rhombohedral AuGaNI (space group No. 160) was studied in r2SCAN+D3(BJ), where its unit cell dimension a equals 3.159 Å, its unit cell dimension c equals 29.35 Å, its ρ equals 8.005 g cm⁻³ and its mean nearest-neighbor separation equals 2.493 Å.
Within PBE, tetragonal Li2TaNbO6 (space group No. 83) is found to have a unit cell dimension a of 5.419 Å, a unit cell dimension c of 3.940 Å, a ρ of 5.506 g cm⁻³ and a mean nearest-neighbor separation of 2.064 Å.
Within PBE, monoclinic Sc2InGaO6 (space group No. 8) (uniaxially strained by -1.5% along [010]) is found to have a unit cell dimension a of 11.51 Å, a lattice parameter b of 3.169 Å, a unit cell dimension c of 6.947 Å, a ρ of 5.041 g cm⁻³, a mean nearest-neighbor separation of 2.011 Å and a minimum first-shell distance around In of 2.049 Å.
tetragonal LiCaSb (space group No. 129) was studied in PBEsol, where its unit cell dimension a equals 4.480 Å, its unit cell dimension c equals 7.287 Å, its ρ equals 3.833 g cm⁻³, its mean nearest-neighbor separation equals 2.938 Å, its minimum first-shell distance around Li equals 2.825 Å and its distance from Li to its farthest first-shell neighbor equals 3.283 Å.
Within PBE, rhombohedral NiGa2O4 (nickel gallate) (space group No. 160) (uniaxially strained by +2.25% along [0001]) is found to have a unit cell dimension a of 5.908 Å, a unit cell dimension c of 14.90 Å, a ρ of 5.799 g cm⁻³, a mean nearest-neighbor separation of 1.964 Å, a minimum first-shell distance around Ni of 1.954 Å and a distance from Ni to its farthest first-shell neighbor of 2.113 Å.
monoclinic GaAl5P2Sb4 (space group No. 8) (uniaxially strained by +4.5% along [010]) was studied in PBEsol, where its unit cell dimension a equals 15.33 Å, its lattice parameter b equals 4.367 Å, its unit cell dimension c equals 9.903 Å, its ρ equals 3.935 g cm⁻³, its mean nearest-neighbor separation equals 2.528 Å and its minimum first-shell distance around Al equals 2.445 Å.
Within PBEsol, HgZn4S5 (space group R3m) is found to have a unit cell dimension a of 3.848 Å, a unit cell dimension c of 47.66 Å, a ρ of 5.073 g cm⁻³, a mean nearest-neighbor separation of 2.336 Å, a minimum first-shell distance around S of 2.304 Å and a distance from S to its farthest first-shell neighbor of 2.502 Å.
monoclinic LaLuTa2O8 (space group No. 5) ((001)-plane biaxial strain: +2%) was studied in PBE, where its unit cell dimension a equals 7.245 Å, its lattice parameter b equals 11.44 Å, its unit cell dimension c equals 5.146 Å, its ρ equals 8.367 g cm⁻³, its mean nearest-neighbor separation equals 1.981 Å and its minimum first-shell distance around O equals 1.875 Å.
Within PBEsol, tetragonal Ba2FeNbO6 (barium iron niobate) (space group No. 123) is found to have a unit cell dimension a of 3.994 Å, a unit cell dimension c of 8.262 Å, a ρ of 6.542 g cm⁻³, a mean nearest-neighbor separation of 2.139 Å, a minimum first-shell distance around O of 1.962 Å and a distance from O to its farthest first-shell neighbor of 2.169 Å.
Au3In3N2Sb2 (space group P4mm) (at 1 GPa) was studied in PBEsol, where its unit cell dimension a equals 4.292 Å, its unit cell dimension c equals 10.76 Å, its ρ equals 10.11 g cm⁻³, its mean nearest-neighbor separation equals 2.375 Å, its minimum first-shell distance around Sb equals 3.028 Å and its distance from Sb to its farthest first-shell neighbor equals 3.790 Å.
orthorhombic PdNiSi2 (space group No. 31) ((100)-plane biaxial strain: -0.5%) was studied in PBE, where its unit cell dimension a equals 3.436 Å, its lattice parameter b equals 5.413 Å, its unit cell dimension c equals 5.896 Å, its ρ equals 6.702 g cm⁻³, its mean nearest-neighbor separation equals 2.357 Å and its minimum first-shell distance around Si equals 2.354 Å.
Within PBE+U, triclinic Li14Fe2O9 (space group No. 1) is found to have a unit cell dimension a of 5.824 Å, a lattice parameter b of 5.836 Å and a unit cell dimension c of 8.069 Å.
Mg4VN4 (space group P-43m) (spins ferromagnetic) was studied in PBEsol, where its unit cell dimension a equals 4.777 Å, its ρ equals 3.111 g cm⁻³ and its mean nearest-neighbor separation equals 2.044 Å.
SiGe (space group Pmma) was studied in PBEsol, where its unit cell dimension a equals 3.917 Å, its lattice parameter b equals 3.923 Å, its unit cell dimension c equals 5.541 Å, its ρ equals 3.928 g cm⁻³ and its mean nearest-neighbor separation equals 2.383 Å.
trigonal GaBNAs (space group No. 156) was studied in r2SCAN+rVV10, where its unit cell dimension a equals 2.629 Å, its unit cell dimension c equals 9.395 Å, its ρ equals 5.003 g cm⁻³ and its mean nearest-neighbor separation equals 2.074 Å.
tetragonal NiAg2Al3 (space group No. 123) ((001)-plane biaxial strain: -0.75%) was studied in PBE, where its unit cell dimension a equals 2.932 Å, its unit cell dimension c equals 10.55 Å, its ρ equals 6.511 g cm⁻³, its mean nearest-neighbor separation equals 2.665 Å, its minimum first-shell distance around Al equals 2.503 Å and its distance from Al to its farthest first-shell neighbor equals 2.932 Å.
Within rev-vdW-DF2, WMoTe4 (space group P-6m2) (-0.8% biaxial strain in the (0001) plane) is found to have a unit cell dimension a of 3.507 Å, a unit cell dimension c of 14.14 Å, a ρ of 8.711 g cm⁻³, a mean nearest-neighbor separation of 2.729 Å, a minimum first-shell distance around W of 2.732 Å and a distance from W to its farthest first-shell neighbor of 2.732 Å.
Within PBE+D3(BJ), trigonal S (sulfur) (space group No. 154) (pressurized to 4.5 GPa) is found to have a unit cell dimension a of 3.843 Å, a unit cell dimension c of 4.454 Å, a ρ of 2.804 g cm⁻³, a mean nearest-neighbor separation of 2.087 Å, a minimum first-shell distance around S of 2.087 Å and a distance from S to its farthest first-shell neighbor of 2.087 Å. As measured, S (Fddd) at ambient pressure has a density of 2 g/cm³ (293 K, crystalline).
Within PBE, D022 NbAl3 (space group I4/mmm) (at 6 GPa) is found to have a unit cell dimension a of 3.799 Å, a unit cell dimension c of 8.502 Å, a ρ of 4.706 g cm⁻³, a mean nearest-neighbor separation of 2.686 Å, a minimum first-shell distance around Al of 2.686 Å and a distance from Al to its farthest first-shell neighbor of 2.851 Å. As measured, NbAl3 (DO22, I4/mmm) at ambient pressure has a density of 4.5 g/cm³ (approximate). As measured, NbAl3 (I4/mmm) at ambient pressure has a = 3.841, c = 8.641 Å.
Within PBE, monoclinic Ti2MoIrSi4 (space group No. 6) is found to have a unit cell dimension a of 4.841 Å, a lattice parameter b of 3.854 Å, a unit cell dimension c of 6.199 Å, a ρ of 7.127 g cm⁻³, a mean nearest-neighbor separation of 2.478 Å and an angle between the a and c axes of the conventional cell of 91.63 deg.
hexagonal Ag3Ni2In (space group No. 187) was studied in r2SCAN, where its unit cell dimension a equals 2.900 Å, its unit cell dimension c equals 13.00 Å, its ρ equals 9.746 g cm⁻³, its mean nearest-neighbor separation equals 2.691 Å, its minimum first-shell distance around In equals 2.632 Å and its distance from In to its farthest first-shell neighbor equals 2.900 Å.
Sr2Ca2V3O10 (space group I4/mmm) was studied in PBE+U, where its unit cell dimension a equals 3.942 Å and its unit cell dimension c equals 27.27 Å.
Within PBE, orthorhombic Nb3N5 (space group No. 63) is found to have a unit cell dimension a of 3.887 Å, a lattice parameter b of 10.32 Å, a unit cell dimension c of 10.34 Å, a ρ of 5.584 g cm⁻³, a mean nearest-neighbor separation of 1.992 Å and a minimum first-shell distance around N of 1.940 Å.
Within PBEsol, monoclinic HfTi3O8 (space group No. 12) ((100)-plane biaxial strain: +3%) is found to have a unit cell dimension a of 8.936 Å, a lattice parameter b of 6.226 Å, a unit cell dimension c of 4.806 Å, a ρ of 5.590 g cm⁻³, a mean nearest-neighbor separation of 1.986 Å and a minimum first-shell distance around Hf of 2.080 Å.
Within PBEsol, Li2Co3TaO8 (space group R-3m) (-2% uniaxial strain along [0001]) is found to have a unit cell dimension a of 5.799 Å, a unit cell dimension c of 13.59 Å, a ρ of 6.287 g cm⁻³, a mean nearest-neighbor separation of 1.905 Å, a minimum first-shell distance around O of 1.889 Å and a distance from O to its farthest first-shell neighbor of 1.991 Å.
monoclinic InGa5P6 (space group No. 8) was studied in PBEsol, where its unit cell dimension a equals 6.748 Å, its lattice parameter b equals 11.69 Å, its unit cell dimension c equals 6.748 Å, its ρ equals 4.295 g cm⁻³, its mean nearest-neighbor separation equals 2.365 Å and its angle between the a and c axes of the conventional cell equals 109.5 deg.
monoclinic Ga3AlN4 (space group No. 8) ((001)-plane biaxial strain: +1%) was studied in PBE, where its unit cell dimension a equals 11.89 Å, its lattice parameter b equals 3.228 Å, its unit cell dimension c equals 5.518 Å, its ρ equals 5.216 g cm⁻³, its mean nearest-neighbor separation equals 1.943 Å and its minimum first-shell distance around Al equals 1.911 Å.
trigonal GaAlN2 (space group No. 156) was studied in PBEsol, where its unit cell dimension a equals 3.147 Å, its unit cell dimension c equals 10.18 Å, its ρ equals 4.744 g cm⁻³, its mean nearest-neighbor separation equals 1.911 Å, its minimum first-shell distance around Al equals 1.898 Å and its distance from Al to its farthest first-shell neighbor equals 1.908 Å.
Within PBEsol, LaBiFe2O6 (space group R32) (-2.4% biaxial strain in the (0001) plane) is found to have a unit cell dimension a of 5.330 Å, a unit cell dimension c of 13.29 Å, a ρ of 8.467 g cm⁻³, a mean nearest-neighbor separation of 2.009 Å, a minimum first-shell distance around O of 1.908 Å and a distance from O to its farthest first-shell neighbor of 1.924 Å.
Within PBE, monoclinic HfTi2O6 (space group No. 5) is found to have a unit cell dimension a of 10.35 Å, a lattice parameter b of 5.792 Å, a unit cell dimension c of 6.458 Å, a ρ of 3.177 g cm⁻³, a mean nearest-neighbor separation of 1.834 Å and an angle between the a and c axes of the conventional cell of 90.63 deg.
Sr2HfTiO6 (space group Pmm2) was studied in PBEsol, where its unit cell dimension a equals 4.011 Å, its lattice parameter b equals 7.932 Å, its unit cell dimension c equals 4.058 Å, its ρ equals 6.400 g cm⁻³, its mean nearest-neighbor separation equals 2.087 Å and its minimum first-shell distance around Hf equals 1.996 Å.
Within PBEsol, Sr2TiNbO6 (space group I4/m) (+1.5% biaxial strain in the (001) plane) is found to have a unit cell dimension a of 5.663 Å, a unit cell dimension c of 7.872 Å, a ρ of 5.420 g cm⁻³, a mean nearest-neighbor separation of 2.127 Å, a minimum first-shell distance around Ti of 1.953 Å and a distance from Ti to its farthest first-shell neighbor of 1.998 Å.